At the DFT-PBEsol level, the ordered HgSe0.5Te0.5 (11-20) surface in No. 156 (4.5 Å thick layer) shows an ionisation energy of 5.28 eV.

According to DFT-r2SCAN, TiNbC in P3m1 has a calculated bandgap energy of 0.00 eV.